Simulation summary

Calculations on Au3CuInBi in P3m1 with r²SCAN yield an average DOS within approximately ±0.2 eV of the Fermi level of 0.370 states/eV per atom.
With TASK, we obtain for GaAlRu4La4 in C2 (+2.4% biaxial strain in the (100) plane) an average DOS within approximately ±0.2 eV of the Fermi level of 0.368 states/eV per atom.
With mBEEF, we obtain for PtCuGaAl in F-43m an average DOS within approximately ±0.2 eV of the Fermi level of 0.209 states/eV per atom and an average Fermi velocity of 11.89 10⁵ m/s.
Calculations on Co2NiAg in P21/m with GGA-PBEsol yield an average DOS within approximately ±0.2 eV of the Fermi level of 1.067 states/eV per atom, a spin polarization near E_F of -69.57 %, an isotropic shear modulus μ (Hill approximation) of 74.33 GPa, an E_Hill of 196.5 GPa, a maximum local spin moment of 1.734 μ_B and a Poisson's ratio ν_H in the Hill approximation of 0.322.
Calculations on V2Ti3N4 in C2/m (at 4 GPa) with HSE yield an average DOS within approximately ±0.2 eV of the Fermi level of 0.166 states/eV per atom.
With rSCAN, we obtain for L12 Pt3Fe in Pm-3m (at 10 GPa) (remark: not the ground state) an average DOS within approximately ±0.2 eV of the Fermi level of 0.748 states/eV per atom, an average Fermi velocity of 4.277 10⁵ m/s, a spin polarization near E_F of -29.49 % and a maximum local spin moment of 3.449 μ_B. Experiment gives Pt3Fe (Cu3Au type, Pm-3m) at ambient pressure an ordered moment of 3.3 μB (for Fe, 0 K, saturation moment).
With HSE, we obtain for Al5CuAgCo in P3m1 an average DOS within approximately ±0.2 eV of the Fermi level of 0.225 states/eV per atom.
With vdW-DF, we obtain for Co2HfSi2 in I4/mmm (+1% uniaxial strain along [110]) an average DOS within approximately ±0.2 eV of the Fermi level of 0.539 states/eV per atom.
Calculations on Ti2VSi3 in Amm2 with DFT-LDA yield an average DOS within approximately ±0.2 eV of the Fermi level of 0.640 states/eV per atom.
With r²SCAN, we obtain for Cu3Ir in C2/m (on the lattice of IrNi3) an average DOS within approximately ±0.2 eV of the Fermi level of 0.607 states/eV per atom and an average Fermi velocity of 4.289 10⁵ m/s.
Calculations on AlNiPdZr in P-6m2 with optB88-vdW yield an average DOS within approximately ±0.2 eV of the Fermi level of 0.689 states/eV per atom.
With DFT-LDA, we obtain for Sn4GeSiC2 in Pm an average DOS within approximately ±0.2 eV of the Fermi level of 0.202 states/eV per atom.